Formula & Space group & System & Functional & Remark & Result \\
\hline
antipolar Pbca phase of ZrO$_{2}$ with Dy substituted on 18.8% of the cation sites and 4.69% of the O sites vacant for charge compensation & - & stress-free, one quasi-random Zr26Dy6O61 cell & r2SCAN+rVV10 & not checked against measurements; the polar phase is strongly distorted; a more distorted form of the stress-free polar phase is lower; the antipolar phase is strongly distorted; a more distorted form of the stress-free antipolar phase is lower & energy relative to the polar o-phase (Pca2_1) -11.7 meV per formula unit \\
amorphous InGaZnO4 of low density (4.75 g/cm³) & - & O atom (bonded to 1 In, 1 Ga and 1 Zn; 2.54 Å from the defect) at interstitial H (charge -1; as a hydroxyl; nearest metals Zn at 2.3 Å, Ga at 2.3 Å, In at 2.6 Å, In at 2.8 Å and In at 2.8 Å) & HSE06 on r2SCAN geometries & such values missed their lab check; a learned potential made the glass; it may ionize in a larger cell; metals trap two of the electrons, and in HSE06 such forms are almost never as stable as charge +1; includes a lasting rearrangement of the glass & ¹⁷O quadrupolar coupling constant C_Q 5.24 MHz \\
ZnEt2 adsorbed on 4H-SiC(0001), with one OH on each top Si atom & - & coverage 0.56 per nm², intact & r2SCAN+rVV10 & an idealized termination & net Bader charge of the adsorbate 0.02 e; VL shift upon adsorption 0.02 eV \\
single Ta adatom on hydroxylated α-Al2O3(0001), with 15.3 bridging OH per nm² & - & unreacted with the surface & GGA-PBEsol & the same calculation in r2SCAN+rVV10 missed its lab check; rests on an intact structure that is metastable against reacting with the surface & single-atom adsorption strength relative to the gas-phase atom (higher = more strongly bound) 1.63 eV \\
beta-Si$_{3}$N$_{4}$ & - & Hf-on-Si substitution (HfSi), net spin 0 μB at charge 0 and 1 μB at charge -1 & HSE06 + one-dimensional multiphonon theory & near or past the s-wave limit, so it only shows fast capture; such values missed their lab check badly, and real capture can be far faster & σ$_{n}$ (direct multiphonon, 300 K, q = 0) 4.5e-14 cm²; σ$_{n}$ (direct multiphonon, 150 K, q = 0) 6e-14 cm²; σ$_{n}$ (direct multiphonon, 450 K, q = 0) 3.8e-14 cm²; electron capture coefficient C$_{n}$ at 300 K by direct multiphonon capture, initial charge state 0 6.2e-07 cm³/s; E$_{σ}$ for electron capture near 300 K, initial charge state q = 0 -0.01 eV \\
aminated m-HfO$_{2}$(001) with 3.8 bridging NH$_{2}$/nm² and 3.8 bridging OH/nm² & - & butanethiol adsorbed, 1.06 nm² cell, gas at 10 Pa & transition-state theory on ωB97M-V//r2SCAN+rVV10 & not checked against measurements; the slab has a lower form & log10(θ) at adsorption-desorption equilibrium for the intact molecule, 250 °C, reactions ignored -5.7 \\
Ru & P63/mmc & Ta on Ru's site & r2SCAN + defect scattering theory & - & Δρ$_{0}$,avg/c in the dilute limit 2.89 μΩ cm per at.%; a-axis residual resistivity per atomic percent in the dilute limit 3.10 μΩ cm per at.%; dilute-limit defect resistivity per at.% for current along c 2.48 μΩ cm per at.% \\
Y-doped anatase TiO$_{2}$ with 4 Y substituting for Ti and 2 oxygen vacancies per 8 formula units & - & lowest arrangement found, stress-free, space group C2/c, the ideal anatase cell's axes a ≤ b, single domain at 0 K and fixed strain & GGA-PBEsol & the same calculation in r2SCAN+rVV10 missed its lab check; the anatase cell is probably only metastable; the anatase cell is partly reconstructed & lowest principal static dielectric constant 11.1; middle principal value of the diagonalised static permittivity tensor 11.2; max. principal static k-value 23.9 \\